## BaSr4Au2O8 in I4/mmm
HSE06 results
energy of mixing from Ba5Au2O8 and Sr5Au2O8 in the I4/mmm structure: -8.857 meV/atom

## tetragonal Ba4SrAu2O8 in I4/mmm
PBEsol results
remark: doubtful: the cell and its end members may not have kept one structure
energy of mixing from Ba5Au2O8 and Sr5Au2O8 in the I4/mmm structure: 35.51 meV/atom

## orthorhombic Ba2Sr3Au2O8 in Fmm2
r²SCAN+D3(BJ) results
remark: doubtful: it includes the strain energy of another functional's geometry
energy of mixing from Ba5Au2O8 and Sr5Au2O8 in the I4/mmm structure: -0.344 meV/atom